LaAu2Si2 (No. 139), element: Au | r2SCAN, harmonic | square root of the one-axis MSD of gold atoms at 298 K calculated with the r²SCAN functional 0.101 Å
LaAuAl3 (No. 107), element: Au | r2SCAN, harmonic | square root of the one-axis MSD of gold atoms at 298 K calculated with the r²SCAN functional 0.082 Å